Computed values

Within GGA-PBEsol, a SnGeSi4(010) slab (Imm2) (slab thickness 8.0 Å, H-passivated) is found to have a slab thickness between the outermost non-H nuclei of 6.137 Å and a minimum interatomic distance excluding H atoms of 2.343 Å.